clean anatase TiO2(101) surface, ordered monolayer of the phosphonic acid C11H26NO3P (R-PO(OH)2 → RPO3H* + H*, R = 11-aminoundecyl, H* on a surface anion), 5.17 molecules/nm², 2 per cell | optB88-vdW on rev-vdW-DF2 geometries (remark: not checked against measurements; protons moved, so the layer isn't quite the equation's product) | reaction energy per molecule (from the uncoated surface and the gas, negative if favourable) -3.40 eV
unpassivated (10-10) face of wurtzite ZnO, ordered monolayer of the phosphonic acid C11H25O4P (R-PO(OH)2 → RPO3H* + H*, R = 11-hydroxyundecyl, H* on a surface anion), 2.39 molecules/nm², 2 per cell | rev-vdW-DF2 (remark: not checked against measurements; protons moved, so the layer isn't quite the equation's product) | reaction energy per molecule (from the uncoated surface and the gas, negative if favourable) -4.02 eV | reaction energy per area (from the uncoated surface and the gas, negative if favourable) -9.6 eV/nm²
unmodified ruthenium (10-10), ordered monolayer of the thiol C8H18S (R-SH → RS* + ½ H2, R = octyl), 3.49 molecules/nm², 2 per cell | optB88-vdW on rev-vdW-DF2 geometries (remark: not checked against measurements) | reaction energy per molecule (from the uncoated surface and the gas, negative if favourable) -3.20 eV
uncovered β-Ga2O3 (010) surface, ordered monolayer of the alcohol C4H10O (R-OH → RO* + H*, R = butyl, H* on a surface anion), 1.46 molecules/nm², 1 per cell | rev-vdW-DF2 (remark: not checked against measurements; the uncoated surface has a lower, rebuilt form; includes a rearrangement of the surface) | reaction energy per molecule (from the uncoated surface and the gas, negative if favourable) -2.75 eV | reaction energy per area (from the uncoated surface and the gas, negative if favourable) -4.0 eV/nm²
bare tetragonal SrTiO3(001), SrO-ended, ordered monolayer of the phosphonic acid C6H7O3P (R-PO(OH)2 → RPO3H* + H*, R = phenyl, H* on a surface anion), 2.2 molecules/nm², 2 per cell | rev-vdW-DF2 (remark: not checked against measurements; protons moved, so the layer isn't quite the equation's product; includes a rearrangement of the surface) | reaction energy per molecule (from the uncoated surface and the gas, negative if favourable) -3.58 eV | reaction energy per area (from the uncoated surface and the gas, negative if favourable) -7.9 eV/nm²
pristine RuAl(110), ordered monolayer of the phosphonic acid C6H7O3P (R-PO(OH)2 → RPO3H* + ½ H2, R = phenyl), 3.99 molecules/nm², 2 per cell | r2SCAN+rVV10 on rev-vdW-DF2 geometries (remark: not checked against measurements; r2SCAN+rVV10's magnetism here may be an artefact) | reaction energy per molecule (from the uncoated surface and the gas, negative if favourable) -2.42 eV | work function of the uncoated surface 4.81 eV
H-covered diamond(111) with one H per top C site, ordered monolayer of the alkyne C12H5F17 (C-H* + R-C≡CH → C-CH=CHR*, R = 1H,1H,2H,2H-perfluorodecyl), 3.04 molecules/nm², 1 per cell | r2SCAN+rVV10 on rev-vdW-DF2 geometries (remark: not checked against measurements) | reaction energy per molecule (from the uncoated surface and the gas, negative if favourable) -2.13 eV
pristine (0001) surface of hexagonal La2O3, ordered monolayer of the thiol C6H6S (R-SH → RS* + H*, R = phenyl, H* on a surface anion), 3.74 molecules/nm², 2 per cell | BEEF-vdW on rev-vdW-DF2 geometries (remark: not checked against measurements; includes a rearrangement of the surface) | reaction energy per molecule (from the uncoated surface and the gas, negative if favourable) -1.42 eV
bare CoSi2(111), ending in a Si-Co-Si trilayer, ordered monolayer of the amine C10H6F17N (R-NH2 → RNH2*, R = 1H,1H,2H,2H-perfluorodecyl), 2.34 molecules/nm², 2 per cell | rev-vdW-DF2 (remark: not checked against measurements) | reaction energy per molecule (from the uncoated surface and the gas, negative if favourable) -1.68 eV | reaction energy per area (from the uncoated surface and the gas, negative if favourable) -3.9 eV/nm² | work function of the uncoated surface 5.31 eV
unmodified aluminum (111), ordered monolayer of the alcohol C12H26O (R-OH → RO* + ½ H2, R = dodecyl), 4.84 molecules/nm², 1 per cell | rev-vdW-DF2 (remark: not checked against measurements; a thicker slab binds a little more weakly) | reaction energy per molecule (from the uncoated surface and the gas, negative if favourable) -1.97 eV | reaction energy per area (from the uncoated surface and the gas, negative if favourable) -9.5 eV/nm²
unmodified nickel (111), ordered monolayer of C6H6O (R-OH → RO* + ½ H2, R = phenyl), 3.21 molecules/nm², 1 per cell | rev-vdW-DF2 (remark: not checked against measurements) | reaction energy per molecule (from the uncoated surface and the gas, negative if favourable) -0.82 eV | reaction energy per area (from the uncoated surface and the gas, negative if favourable) -2.6 eV/nm² | work function of the uncoated surface 5.36 eV
bare Mo(110), ordered monolayer of the alcohol C10H5F17O (R-OH → RO* + ½ H2, R = 1H,1H,2H,2H-perfluorodecyl), 3.58 molecules per nm², 1 per cell | r2SCAN+rVV10 on rev-vdW-DF2 geometries (remark: not checked against measurements) | reaction energy per molecule (from the uncoated surface and the gas, negative if favourable) -2.68 eV | work function of the uncoated surface 4.76 eV
unmodified rhodium (111), ordered monolayer of the phosphonic acid C11H25O4P (R-PO(OH)2 → RPO3H* + ½ H2, R = 11-hydroxyundecyl), 4.6 molecules/nm², 2 per cell | rev-vdW-DF2 (remark: not checked against measurements) | reaction energy per molecule (from the uncoated surface and the gas, negative if favourable) -2.41 eV | reaction energy per area (from the uncoated surface and the gas, negative if favourable) -11.1 eV/nm² | work function of the uncoated surface 5.46 eV
clean monoclinic ZrO2(-111), ordered monolayer of the amine C10H6F17N (R-NH2 → RNH2*, R = 1H,1H,2H,2H-perfluorodecyl), 3.38 molecules/nm², 3 per cell | rev-vdW-DF2 (remark: not checked against measurements) | reaction energy per molecule (from the uncoated surface and the gas, negative if favourable) -1.72 eV | reaction energy per area (from the uncoated surface and the gas, negative if favourable) -5.8 eV/nm²
pristine MgO(100), ordered monolayer of the alcohol C18H38O (R-OH → RO* + H*, R = octadecyl, H* on a surface anion), 3.25 molecules/nm², 2 per cell | BEEF-vdW on rev-vdW-DF2 geometries (remark: not checked against measurements; protons moved, so the layer isn't quite the equation's product) | reaction energy per molecule (from the uncoated surface and the gas, negative if favourable) -1.66 eV
bare Ag(111), ordered monolayer of the amine C4H11N (R-NH2 → RNH2*, R = butyl), 4.63 molecules per nm², 1 per cell | BEEF-vdW on rev-vdW-DF2 geometries (remark: not checked against measurements) | reaction energy per molecule (from the uncoated surface and the gas, negative if favourable) -0.44 eV | work function of the uncoated surface 4.64 eV